Calculated properties

*CCHCHCHC → *CCHCHCC + *H on the Al/Sc-terminated Al3Sc(111) facet; optB88-vdW//rev-vdW-DF2 (remark: the same calculation in rev-vdW-DF2 missed its lab check; a much lower path may exist); transition-state energy relative to the adsorbed reactant 1.27 eV
indium(III) arsenide (F-43m), mode I cleavage on (110), cleavage across an interplanar gap of 2.16 Å, exposing In and As atoms on each side; HSE06 on r2SCAN geometries (remark: not checked against measurements); relaxed W_sep (1×1 cell, total for the two surfaces) 1.069 J m-2